Relaxed structures from a DFT study of a free-standing 0.62 nm diameter [110] nanowire of Al2Sc (Fd-3m); 9 atoms per repeat

They can include metastable forms, forms that only their symmetry keeps from distorting, and reference structures, such as a clean host or a free molecule. Many lattices were held, and may come from another functional.

A wire (6 Al and 3 Sc atoms), relaxed in PBEsol:
9
Lattice="5.3436 0 0 0 16.3 0 0 -8.15 14.1162" pbc="T F F"
Al 1.33 2.841 5.09
Al 4.014 2.841 5.09
Al 2.672 5.179 5.28
Sc 0 4.933 6.634
Al 2.672 3.4 7.328
Sc 0 2.235 7.675
Sc 2.672 6.332 7.775
Al 1.28 4.457 9.325
Al 4.063 4.457 9.325

A wire (6 Al and 3 Sc atoms), relaxed in r2SCAN:
9
Lattice="5.3436 0 0 0 16.3 0 0 -8.15 14.1162" pbc="T F F"
Al 1.34 2.834 5.08
Al 4.004 2.834 5.08
Al 2.672 5.174 5.288
Sc 0 4.926 6.628
Al 2.672 3.421 7.322
Sc 0 2.204 7.682
Sc 2.672 6.365 7.791
Al 1.278 4.459 9.326
Al 4.066 4.459 9.326

A wire (6 Al and 3 Sc atoms, net moment 1 μB), relaxed in r2SCAN:
9
Lattice="5.3436 0 0 0 16.3 0 0 -8.15 14.1162" pbc="T F F"
Al 1.341 2.836 5.063
Al 4.002 2.836 5.063
Al 2.672 5.18 5.289
Sc 0 4.911 6.648
Al 2.672 3.414 7.315
Sc 0 2.218 7.71
Sc 2.672 6.365 7.778
Al 1.29 4.457 9.329
Al 4.053 4.457 9.329
